When neutral tantalum on the tungsten site (Ta<sub>W</sub>) in a sheet of ordered Ta<sub>0.5</sub>Nb<sub>0.5</sub>WS<sub>4</sub> (36-atom host supercell) is calculated with GGA-PBE, the height between the outermost atoms is 3.164 Å, the mean outward shift of the defect site's first shell of neighbours is 0.039 Å and the largest shift of a host atom is 0.059 Å. We ran GGA-PBE on Li<sub>4</sub>O<sub>6</sub>PbZr in C2, No. 5 and found that its energy of mixing from Li2ZrO3 and Li2PbO3 in the C2/c structure is 16.74 meV/atom.